{"formula": "wurtzite zinc selenide", "case": "+1% [0001] uniaxial strain, lateral dimensions fixed", "xc": "mBJ", "calculated minimum direct band gap [eV]": 2.864, "measured": "unstrained ZnSe (wurtzite, P63mc): band gap = 2.8 eV (0 K, direct)"}
{"formula": "Zn2SO4", "sg": "P2/c, monoclinic", "case": "+1.5% isotropic strain within the (001) plane", "xc": "PBE0@PBE", "calculated minimum direct band gap [eV]": 4.881}
{"formula": "NaLiGe2Ta2O10", "sg": "C2, monoclinic", "xc": "HSE06@PBE", "calculated minimum direct band gap [eV]": 5.311}
{"formula": "ScBi2AlO6", "sg": "R3, rhombohedral", "case": "+1% isotropic strain within the (0001) plane", "xc": "GGA-PBEsol", "calculated minimum direct band gap [eV]": 2.941}
{"formula": "alpha-lanthanum sesquisulfide", "case": "+1% isotropic strain within the (001) plane", "xc": "HSE03", "calculated minimum direct band gap [eV]": 1.415, "measured": "unstrained La2S3 (γ, Th3P4-defect structure, I-43d): optical gap = 2.8 eV"}
{"formula": "SrTiO3", "sg": "R3m", "xc": "HSE", "calculated minimum direct band gap [eV]": 3.694, "measured": "SrTiO3 (cubic perovskite, Pm-3m): smallest direct gap = 3.75 eV (Γ-Γ)"}
{"formula": "MgCdHg2Te4", "sg": "Pmm2, orthorhombic", "xc": "GGA-PBE", "calculated minimum direct band gap [eV]": 0.184}
{"formula": "SnSSe", "sg": "P3m1, trigonal", "xc": "DFT-LDA", "calculated minimum direct band gap [eV]": 0.825}
{"formula": "cuprite-type silver(I) oxide", "xc": "PBEsol0", "calculated minimum direct band gap [eV]": 1.929, "measured": "band gap = 1.2 eV"}
{"formula": "rock-salt MgSe", "sg": "Fm-3m", "xc": "GGA-PBEsol", "calculated minimum direct band gap [eV]": 2.528, "measured": "MgSe (zincblende, F-43m): band gap = 4.0 eV"}
{"formula": "ReO3-type scandium fluoride", "xc": "GW (G₀W₀@PBE)", "calculated minimum direct band gap [eV]": 11.35}
{"formula": "wurtzite GaN", "sg": "P63mc", "xc": "GW (G₀W₀@PBE)", "calculated minimum direct band gap [eV]": 2.543, "measured": "band gap = 3.39 eV (2H, 300 K)"}